First-principles data

[LAK with a full core hole on r2SCAN geometries] amorphous mixed oxide of indium, gallium and zinc in the atomic proportions 10:1:1, O atom (neighbours In at 2.04 Å (which has 6 O), In at 2.05 Å (5 O), In at 2.11 Å (6 O)), quenched sample no. 5, free of defects, convolved with a 1 eV broadening function, energies calibrated on the observed peak of ZnO (remark: such values missed their lab check; a learned potential made the glass): O K-edge absorption onset at a cross section of 0.25 Mb = 531.36 eV, normalized first moment of the O K-edge XAS spectrum over 528–548 eV = 538.45 eV, 1st peak energy in O K-XANES (of 3 peaks) = 533.3 eV, hν at the 2nd of 3 O K-edge absorption maxima = 537.1 eV, energy of the 3rd of 3 absorption maxima at the oxygen K edge = 539.2 eV
[r²SCAN] Si monovacancy near the interface between Si3N4 and Si(001), distance to interface 1: 9.3 Å, within Si, site coordination: 4 Si, Fermi level: Si VBM, reference phase: Si (remark: one site in one model; not checked against measurements): formation energy, charge state +2 = 4.09 eV, formation energy, charge state +1 = 3.85 eV